Calculated properties

| compound | case | method | remark | result |
|---|---|---|---|---|
| amorphous SiO2 with 4.1 OH per nm² | surface O atom (bonded to Si, and to Hf of the adsorbate; accepting an H bond from O; 0.1 Å below the adsorbate-free surface's top heavy atom) beside reacted Hf(NEt2)4 (turned into C16H41HfN4 (with H from the slab, on O)), coverage 0.34 per nm² | PBEsol ΔSCF on r2SCAN+rVV10 geometries | its lab check passed, but had no case like this; one small patch, and a learned potential made the glass; the surface is metastable, as it has a lower form; other products may be lower | core-level O 1s binding energy (from the vacuum level of the adsorbate-free surface, calibrated to one measured line) 536.38 eV; core-level O 1s binding-energy shift (relative to the substrate's own line) -1.78 eV |
| Σ7 (321)[-111] symmetric tilt grain boundary in diamond-cubic Si | - | r2SCAN meta-GGA | from thin grains and few k-points, so it can be tenths of an eV off | highest occupied level relative to the bulk valence band maximum -0.03 eV; lowest empty level relative to the bulk conduction band minimum 0.26 eV |